Ga6PAs5 (R3) by SCAN+rVV10 -> onset of the high-absorption region (α ≥ 10/μm) 2.254 eV, reflectance R at λ = 589 nm 36.22 %, 589 nm refractive index 4.003, optical extinction coefficient at a wavelength of 589 nm 0.270, 193 nm refractive index 1.240, optical extinction coefficient at a wavelength of 193 nm 2.855
Hf2TiS4Se2 (Cm, no. 8), +0.5% biaxial strain in the (001) plane by rev-vdW-DF2 -> elastic strain energy 0.439 meV per atom, half-trace of the in-plane stress tensor (compression negative) 0.770 GPa
KAuCdTe2 (P2/c, no. 13) by r²SCAN+rVV10 (remark: doubtful: it includes the strain energy of another functional's geometry) -> heat of formation -0.60 eV/atom
SiS2 (I4/mcm), on the lattice of SiSe2 by HSE06+D3 -> electron band mass 0.80 m_0
SiGe (I-4m2) by WC -> density of states within about 0.2 eV of the Fermi energy 0.363 states/eV per atom, mean Fermi velocity ⟨vF⟩ 12.99 10⁵ m/s
MoIrAu (P21/m) by vdW-DF-C09 -> heat of formation 0.04 eV/atom
TlPbBr3 (Pnma, no. 62) by r2SCAN meta-GGA -> D_calc 6.390 g/cm^3, mean nearest-neighbour (NN) spacing 3.098 Å, a 8.460 Å, cell parameter along the b axis 4.610 Å, c 17.36 Å
MgBi2O4 (C2/m, no. 12), at 3 GPa by GAM -> electron band mass 0.71 m_0
Cd3Se2Te (P3m1) by DFT (PBEsol) -> heat of formation -0.48 eV/atom
Ir7Ag (Fm-3m) by HSE06 hybrid DFT -> theoretical energy band gap 0.00 eV
BaTi2InO6 (Cm), on the lattice of BaTi2AlO6 by DFT (PBEsol) -> magnetic moment per atom 0.07 Bohr magnetons per atom
NpN (neptunium nitride) (Fm-3m, no. 225) by DFT (PBEsol) -> density of states within about 0.2 eV of the Fermi energy 1.974 states/eV per atom, mean Fermi velocity ⟨vF⟩ 1.687 10⁵ m/s, spin polarization ratio near the Fermi energy 70.28 %, GH 87.85 GPa, isotropic Young's modulus in the Voigt–Reuss–Hill (VRH) scheme 230.1 GPa, elastic tensor component C11 396.1 GPa
LaYO3 (lanthanum yttrium oxide) (R-3, no. 148) by WC -> volume per atom 15.7 Å3/atom
YPd5Al2 (I4/mmm, no. 139) by DFT-LDA -> density of states within about 0.2 eV of the Fermi energy 0.272 states/eV per atom
ordered Sc0.5Ga0.5Y3N4 (P3m1, no. 156) by r2SCAN meta-GGA -> theoretical energy band gap 1.42 eV
SrTi2HfO6 (P-6m2, no. 187) by rMS-RPBEl -> magnetic moment per atom 0.18 Bohr magnetons per atom
GeSnSTe (R3m) by DFT (PBEsol) (remark: doubtful: the gap is so narrow that the bands may be inverted) -> harmonic average of the effective mass of holes over crystal directions 0.194 m_0
RbCrS2O8 (P-3, no. 147) by DFT (PBEsol) -> heat of formation -1.76 eV/atom
Mo3C2 (Cmcm, no. 63), on the lattice of Fe3C2 by DFT (PBEsol) -> compression modulus 1018 GPa
PdNi2Si2 (I4/mmm, no. 139) by DFT-LDA (remark: doubtful: it includes the strain energy of another functional's geometry) -> heat of formation -0.34 eV/atom
MnRh5Ag2 (I4/mmm), on the lattice of MnRh5Cu2 by DFT (PBEsol) -> density of states within about 0.2 eV of the Fermi energy 0.853 states/eV per atom, spin polarization ratio near the Fermi energy 18.75 %, maximum spin magnetic moment on a single atom 1.995 μ_B
CaCoS2O8 (C2/m, no. 12), +1% uniaxial strain along [100] by GW (G0W0 from HSE06) -> theoretical energy band gap 7.71 eV
ordered La4YSbSe0.5S1.5 (C2/m, no. 12) by SG4 (remark: doubtful: it includes the strain energy of another functional's geometry) -> heat of formation -1.13 eV/atom
TlKIn2O2 (Cm, no. 8), at 2 GPa by PET-MAD-S 1.6 (machine-learned potential) -> volume per atom 21.0 Å3/atom